HSE predicts that interstitial O in amorphous InGaZnO4 (at a site where it rests at charge 0 as a peroxide ion, with O bonded to Ga at 1.88 Å, Zn at 2.07 Å, and O bonded to Zn at 2.00 Å, Zn at 2.22 Å) (remark: a learned potential made the glass; not checked against measurements, and a related check on crystals missed; a single hole may be bound too weakly; one site in one model; includes a lasting rearrangement of the glass) has an E_CBM - E(2-/-) of 1.51 eV and an E(2-/-) - E_VBM of 1.07 eV.